First-principles data

We ran rVV10 on C4Se6 [P21/c] (at 1 GPa) and found that its a is 6.124 angstrom, its unit cell dimension b is 6.758 angstrom, its c lattice constant is 10.61 angstrom, its density ρ is 4.101 g cm⁻³, its mean nearest-neighbour (NN) spacing is 1.762 angstrom and its shortest bond length from C to its first coordination sphere is 1.358 angstrom.
We ran optB88-vdW on NiCuAl₄ [P3m1] (-3% biaxial strain in (10-10), no Poisson relaxation) and found that its density of states within about 0.2 eV of the Fermi energy is 0.320 states/eV per atom.